Within DFT (r2SCAN), a B interstitial defect in monoclinic hafnium oxide (total magnetization (μB): 0 for q = +3, 1 for q = +2, metastable minimum for q = +3) (remark: one charge is never the lowest (negative U); the host also self-traps holes; such values missed their lab check) is found to have a full width at half maximum of the emission band at 0 K for hole capture at charge +2 of 0.68 eV.